DFT results

We ran transition-state theory on ωB97M-V//r2SCAN+rVV10 on dicarbonyl(cyclopentadienyl)cobalt adsorbed on a-HfO2 with a surface OH coverage of 6.7 per nm² (1.19 nm² supercell) (remark: not checked against measurements; one patch of a glass that a learned potential made) and found that its Arrhenius E_des for intact molecular desorption at 250 °C is 0.90 eV, its log10 of the first-order rate constant for molecular desorption in s⁻¹ at 150 °C is 7.2, its log10 of the first-order rate constant for molecular desorption in s⁻¹ at 250 °C is 9.2, its log10 of the first-order rate constant for molecular desorption in s⁻¹ at 350 °C is 10.6 and its log10 of the first-order rate constant for molecular desorption in s⁻¹ at 450 °C is 11.6.